| Crystal | Space group | System | Method | Distance of its best site from the core's centre [Å] |
|---|---|---|---|---|
| cubic Ir | Fm-3m | Ir-site Au impurity at the 60° dislocation (b = 1/2⟨110⟩), dislocation with b = 1/2⟨110⟩ lying along ⟨110⟩ in the (111) slip plane, defect–image distance 8.1 Å along the line | DFT (PBEsol) | 3.7 |